Crystal, Space group, Theory, Remark, Enthalpy of mixing ΔH_mix from the P4/mmm end members BaSrMg2Co2Ga4 and SrCaMg2Co2Ga4 [meV/atom]
BaSr2CaMg4Co4Ga8, I4/mmm, HISS, doubtful: it includes the strain energy of another functional's geometry, 26.91